{"compound": "TaSi2 on AlN(10-10)", "method": "r2SCAN with HSE06 band edges", "remark": "this method failed its lab check", "n-type Schottky barrier height [eV]": 2.09, "p-type Schottky barrier height [eV]": 3.52}
{"compound": "Al in place of Ge or Si at the interface of Si0.5Ge0.5 on Si(001)", "system": "1.69×10¹⁴ per cm²", "method": "DFT (r2SCAN)", "remark": "the alloy is an ordered stand-in", "E(Si site, interior of Si) − E(main interface site) [eV]": 0.34, "energy at the substitutional site in the sixth Si atomic layer relative to the main interface site [eV]": 0.33, "relative energy (Si site in the 3rd Si atomic layer vs. main interface site) [eV]": 0.27, "total energy with the impurity replacing Si in the first atomic layer of Si minus that with it at the main interface site [eV]": 0.14, "E(Si site, 1st atomic layer of Si0.5Ge0.5) − E(main interface site) [eV]": 0.11, "site energy when replacing germanium in the second atomic layer of Si0.5Ge0.5, with the main interface site taken as zero [eV]": 0.05}
{"compound": "1L-PdSe2 supported on Ir(100)", "method": "r2SCAN+rVV10 with HSE06 band edges", "remark": "the sheet didn't stay whole; this method failed a lab check: a barrier's change between two contacts, against spectra", "n-type Schottky barrier height [eV]": 1.328, "p-type Schottky barrier height [eV]": 0.917}
{"compound": "β-(AlxGa1−x)2O3 (x = 0.25)/β-(AlxGa1−x)2O3 (x = 0.625) heterojunction, coherently strained to (−201)-oriented β-Al1.25In0.25Ga0.5O3", "method": "a dielectric-dependent hybrid + SOC", "conduction band offset of β-Al1.25Ga0.75O3 with respect to β-Al0.5Ga1.5O3 [eV]": 0.717, "calculated energy gap of β-Al0.5Ga1.5O3 [eV]": 5.535, "calculated energy gap of β-Al1.25Ga0.75O3 [eV]": 6.499}
{"compound": "tetragonal CuGaSe2(110)/tetragonal MgSiAs2(110) heterojunction", "method": "r2SCAN+rVV10", "remark": "this method missed its lab check", "valence band offset of CuGaSe2 with respect to MgSiAs2 [eV]": 0.47, "conduction band offset of CuGaSe2 with respect to MgSiAs2 [eV]": -0.40}
{"compound": "cubic FeNi3(110) on a monoclinic HfO2(10-1) substrate", "method": "r2SCAN+rVV10 with HSE06 band edges", "remark": "this method failed a lab check: a barrier's change between two metals on one substrate", "n-type Schottky barrier height [eV]": 2.23, "p-type Schottky barrier height [eV]": 3.44}
{"compound": "1L-α-In2Se3 (tetrahedral In down) supported on NbS2", "method": "r2SCAN+rVV10 with HSE06 band edges", "remark": "this method failed a lab check: a barrier's change between two contacts, against spectra", "n-type Schottky barrier height [eV]": 1.34, "p-type Schottky barrier height [eV]": 0.198}
{"compound": "rock-salt KF(100)/rhombohedral Sb2Te3(0001) interface", "method": "r2SCAN+rVV10", "separation work [J m⁻²]": 0.17, "shortest interatomic distance across the interface [Å]": 3.60, "interface dipole potential [eV]": -0.41}
{"compound": "tetragonal ZrSiSe(001)/rock-salt ThP(100) interface", "method": "r2SCAN+rVV10", "separation work [J m⁻²]": 1.03, "shortest interatomic distance across the interface [Å]": 3.00, "work function of ZrSiSe minus that of ThP [eV]": 2.06}
{"compound": "Al(111) bonded to rhombohedral trifluoride-type AlF3(01−12)", "method": "r2SCAN+rVV10", "separation between the metal and substrate slabs [Å]": 1.78}
{"compound": "bcc Ta(100)/rhombohedral BaGeF6(10-10) interface", "method": "r2SCAN+rVV10", "remark": "this method failed a lab check: work of separation", "separation work [J m⁻²]": 2.04}
{"compound": "I4/mmm TaNi2(110) on Fm-3m RaF2(111)", "method": "r2SCAN+rVV10", "remark": "this method failed a lab check: work of separation", "separation work [J m⁻²]": 1.56}
{"compound": "cubic LaPb3(110)/cubic SrTiO3(110) interface", "method": "r2SCAN+rVV10", "remark": "this method failed a lab check: work of separation", "separation work [J m⁻²]": 1.27}
{"compound": "Co on AlGaN2(0001)", "method": "r2SCAN with HSE06 band edges", "remark": "this method failed its lab check", "n-type Schottky barrier height [eV]": 2.26, "p-type Schottky barrier height [eV]": 1.92}
{"compound": "MoSeTe/ZrS2 bilayer", "method": "HSE06 with r2SCAN's spin-orbit shift", "remark": "unreliable, as it has next to no gap", "calculated energy gap of ZrS2 [eV]": 1.981, "calculated energy gap of MoSeTe [eV]": 1.592}
{"compound": "Pd(111) bonded to ZrO2(111) (baddeleyite type)", "method": "r2SCAN+rVV10", "remark": "this method failed a lab check: a work of adhesion's change between two substrates", "ideal work of separation (W_sep) [J m⁻²]": 1.28, "work of adhesion (capped at twice the metal surface energy) [J m⁻²]": 1.28, "θc [deg]": 109}
{"compound": "B in place of Si at the interface of TiSi(001) on Si(111)", "system": "1.95×10¹⁴ per cm²", "method": "DFT (r2SCAN)", "remark": "another sort of site lies lower; the contact is strongly strained; the reference site may not be converged; a lone dopant may differ; an idealized interface; this method failed its lab check", "segregation energy relative to bulk silicon [eV]": -0.70, "impurity segregation energy (interface minus bulk TiSi) [eV]": -0.73, "relative solute energy in bulk TiSi (solute in bulk Si taken as zero) [eV]": 0.03}
{"compound": "Fm-3m ZrB12(100) on P6/mmm YGa2(10-11)", "method": "r2SCAN+rVV10", "separation work [J m⁻²]": 2.64, "shortest interatomic distance across the interface [Å]": 2.02, "work function of ZrB12 minus that of YGa2 [eV]": 0.88}
{"compound": "orthorhombic Sr2Ta2O7(010)/cubic Mg2Ge(110) heterojunction", "method": "r2SCAN+rVV10 with HSE06 band edges", "valence band offset of Sr2Ta2O7 with respect to Mg2Ge [eV]": -4.17, "conduction band offset of Sr2Ta2O7 with respect to Mg2Ge [eV]": -0.23}
{"compound": "cubic ScAs(100)/tetragonal SrO2(001) interface", "method": "r2SCAN+rVV10", "shortest interatomic distance across the interface [Å]": 1.80, "interface dipole potential [eV]": 0.15}
{"compound": "Imma BaAg2(011) on Fd-3m C(111)", "method": "r2SCAN+rVV10", "shortest interatomic distance across the interface [Å]": 2.26}
{"compound": "1L-WS2 covered by Sc0.7Zn0.3O1.35", "method": "r2SCAN with hybrid band edges", "remark": "a learned potential made the glass; this method failed its lab check", "ΔEc (Sc0.7Zn0.3O1.35 minus WS2) [eV]": 2.009, "ΔEv (barrier for holes from WS2 into Sc0.7Zn0.3O1.35) [eV]": 1.124}
{"compound": "Mo(110) bonded to lithium niobate-type LiNbO3(11−20)", "method": "r2SCAN+rVV10 with HSE06 band edges", "n-type Schottky barrier height [eV]": 0.94}
{"compound": "InxAl1−xAs (x = 0.1875)/InxGa1−xAs (x = 0.25) heterojunction, coherently strained to (001)-oriented In0.6875Al0.3125P", "method": "HSE06 + SOC", "conduction band offset of In0.25Ga0.75As with respect to In0.1875Al0.8125As [eV]": -0.603, "valence band offset of In0.1875Al0.8125As with respect to In0.25Ga0.75As [eV]": -0.463, "calculated energy gap of In0.1875Al0.8125As [eV]": 1.957, "calculated energy gap of In0.25Ga0.75As [eV]": 0.891}
{"compound": "Pm-3m RuAl(100) on Pnma SrCO3(001)", "method": "r2SCAN+rVV10", "shortest interatomic distance across the interface [Å]": 2.15, "interface dipole potential [eV]": 2.94}
{"compound": "GaN covered by Al2Zr2O7", "method": "DFT (r2SCAN)", "remark": "a learned potential made the glass", "dielectric layer mass density [g/cc]": 4.207, "ε_inf (insulator)": 3.596}
{"compound": "R-3m Bi3Se4(0001) on P21/c La2SiO5(100)", "method": "r2SCAN+rVV10 with HSE06 band edges", "remark": "this method failed a lab check: a barrier's change between two metals on one substrate", "n-type Schottky barrier height [eV]": 4.31, "p-type Schottky barrier height [eV]": 1.93}
{"compound": "Sb(0001) bonded to olivine-type BeAl2O4(100)", "method": "r2SCAN+rVV10", "separation between the metal and substrate slabs [Å]": 2.45}
{"compound": "C2/m TaAs2(100) on P-3m1 La2O2S(0001)", "method": "r2SCAN+rVV10 with HSE06 band edges", "remark": "this method failed a lab check: a barrier's change between two metals on one substrate", "n-type Schottky barrier height [eV]": 1.48, "p-type Schottky barrier height [eV]": 2.60}
{"compound": "Sc/GaN(10-10)", "method": "r2SCAN with HSE06 band edges", "remark": "this method failed its lab check", "n-type Schottky barrier height [eV]": 0.64, "p-type Schottky barrier height [eV]": 2.51}
{"compound": "β-Mo2N(001)/tetragonal Zr2Ni(101) interface", "method": "r2SCAN+rVV10", "separation work [J m⁻²]": 3.50, "shortest interatomic distance across the interface [Å]": 2.18, "work function of Mo2N minus that of Zr2Ni [eV]": 0.28}
{"compound": "LaZn4 on 6H-SiC(0001)", "method": "DFT (r2SCAN)", "energy per unit interface area [J m⁻²]": 1.72}